{"compound": "Ru(0001) with 1.0 Cl per nm² on its terrace", "system": "etch step *RuCl + *Cl → RuCl2(g) (the Ru is an adatom, and takes Cl from the terrace), 1.01 nm² cell", "method": "r2SCAN+rVV10", "remark": "not checked against measurements; the open-shell product is less sure", "energy of reaction with the products at infinite separation [eV]": 5.22, "reaction energy of the product desorption step [eV]": 5.05}
{"compound": "dissociation of adsorbed CF2CCHC(CF2)OH into CF2CCHC(CF2)O* and H* on Al-terminated θ-CuAl2(001)", "method": "RPBE//rev-vdW-DF2", "remark": "not checked against measurements", "reaction energy E_rxn, non-interacting separate adsorbates [eV]": -0.73}
{"compound": "MoOF* → MoF* + O* on Mo(110) precovered with 8.9 C/nm²", "system": "surface cell area 1.12 nm²", "method": "r2SCAN+rVV10//rev-vdW-DF2", "remark": "this method puts whole depositions too far uphill; the surface itself rearranges; the layer rearranges into a higher form than its reference, and a lower one may exist; an adsorbed state may be short-lived; the layer has a lower arrangement that the search missed; may include a further rebuilding of the surface", "reaction energy E_rxn, non-interacting separate adsorbates [eV]": -1.01}
{"compound": "clean monoclinic ZrO2(-111) surface", "system": "etch step HBr(g) → Br (on 1 Zr) + H (on 1 O) (HBr splitting its H-Br bond, starting over Zr and O), 1.33 nm² surface cell", "method": "RPBE//r2SCAN+rVV10", "remark": "not checked against measurements", "energy of reaction, separated reactants to product [eV]": -1.24}
{"compound": "Cu2O(100) with 5.6 bridging OH per nm² (a model of copper's native oxide)", "system": "reaction C2H3O2* + H2 → AcOH + H* at a full inhibitor layer of acetic acid (bound by AcOH + OH* → C2H3O2* + H2O; 5.6 per nm²), 1.43 nm² cell", "method": "rev-vdW-DF2//r2SCAN+rVV10", "remark": "r2SCAN+rVV10 missed its lab check on layers' densities and losses; the gaseous product is hardly bound there; the reference surface relaxed to a lower form", "ΔE_rxn (separated reactants → adsorbed products) [eV]": 0.66}
{"compound": "reaction Rh(cod)(Cp)* + O* → Rh(cyclo[CCHCHCHCH])(cod)* + OH* on Rh(211)", "system": "cod: 1,5-cyclooctadiene", "method": "optB88-vdW//rev-vdW-DF2", "remark": "this method puts whole depositions too far uphill", "reaction energy E_rxn, non-interacting separate adsorbates [eV]": -1.20}
{"compound": "amorphous Si3N4 with 4.3 NH2 and 4.3 NH per nm²", "system": "reaction N-H* + IMe → N* and (IMe·H)* (IMe = 1,3-dimethylimidazol-2-ylidene), 1.16 nm² cell", "method": "ωB97M-V//r2SCAN+rVV10", "remark": "not checked against measurements; its edge-sharing tetrahedra may be unusually reactive; one patch of a glass that a learned potential made; the slab has a lower form", "ΔE_rxn (separated reactants → adsorbed products) [eV]": -0.56}
{"compound": "AlHI2(ads) → AlHI(ads) + I(ads) on Al-terminated Al3Ti(110)", "method": "r2SCAN+rVV10//rev-vdW-DF2", "remark": "this method puts whole depositions too far uphill", "reaction energy E_rxn, non-interacting separate adsorbates [eV]": 0.26}
{"compound": "the reaction MoO(NH2)(OH)* → MoO(H2O)(NH)* on Mo/N-terminated β-Mo2N(001)", "method": "RPBE//rev-vdW-DF2", "remark": "this method puts whole depositions too far uphill", "reaction energy E_rxn, non-interacting separate adsorbates [eV]": 0.53}
{"compound": "Ru(OH)* + H* → Ru* + H2O* step on the Al-terminated (100) facet of RuAl", "method": "optB88-vdW//rev-vdW-DF2", "remark": "this method puts whole depositions too far uphill", "reaction energy E_rxn, non-interacting separate adsorbates [eV]": 0.59}
{"compound": "reaction SiCH2CHCH2* → CH2CHCH2* + Si* on Si-terminated PtSi(011) (axes b < a < c)", "method": "rev-vdW-DF2", "remark": "not checked against measurements", "reaction energy E_rxn, non-interacting separate adsorbates [eV]": 0.21}
{"compound": "elementary step SiO* → O* + Si* on the Si-terminated TaSi2(10-12) slab", "method": "r2SCAN+rVV10//rev-vdW-DF2", "remark": "not checked against measurements; the surface itself rearranges", "reaction energy E_rxn, non-interacting separate adsorbates [eV]": -0.54}
{"compound": "the reaction H2O* → OH* + H* on Ir(111) precovered with 13.6 F per nm²", "system": "1.03 nm² cell", "method": "optB88-vdW//rev-vdW-DF2", "remark": "not checked against measurements", "reaction energy E_rxn, non-interacting separate adsorbates [eV]": 1.37}
{"compound": "CNC(CH2)NC(a) → CH2CNC(a) + CN(a), CoSi(100), Co/Si termination", "method": "RPBE//rev-vdW-DF2", "remark": "not checked against measurements", "reaction energy E_rxn, non-interacting separate adsorbates [eV]": 0.25}
{"compound": "amorphous hydrogenated silicon carbonitride (a-SiCN:H) containing 21 at.% hydrogen (Si46N32C26H28 model)", "system": "reaction Si-N + NH3 → Si-NH2 + H-N of one molecule with one Si-N bond, at one 1.79 Å bond picked for a low transition state and for a low product, with the attacked Si bonded to 1 H and 3 N, and the leaving N to 3 Si at angles of 89° and 120° to the bond", "method": "PBE0-D3(BJ) on r2SCAN+rVV10 geometries", "remark": "the same calculation in r2SCAN+rVV10 missed its lab check on reaction energies; the glass is a bond-switching model; this glass's gap and easiest reactions may be those of defects; the molecule falls apart with next to no barrier", "ΔrE relative to the infinitely separated molecule and glass, negative if exoergic [eV]": -1.21}
{"compound": "bare W(110)", "system": "reaction W(CO)6 → W(CO)5* + CO* (dissociative adsorption), 1.13 nm² cell", "method": "rev-vdW-DF2//r2SCAN+rVV10", "remark": "not checked against measurements", "product energy referenced to the separated reactants [eV]": -5.10}